Simulation summary

We ran optB88-vdW//rev-vdW-DF2 on the (001) surface of MoSi₂ (space group I4/mmm) (outer planes as cut: Si/Si/Mo/Si at depths of 0.0/1.3/2.6/3.9 Å, axes: 3.2 × 3.2 × 7.9 Å) (remark: not checked against measurements) and found that its WF is 5.33 eV. When MoSi2 (I4/mmm) is measured, the work function is 4.5 eV (approximate mid-value of reported values).
When the (855) surface of Mo (space group Im3̄m) (off-cut from (211), not reconstructed) is calculated with r2SCAN+rVV10 on rescaled PBEsol geometries (remark: not checked against measurements), the WF is 4.11 eV. In experiments on Mo (Im-3m), the work function is 4.6 eV (approximate value).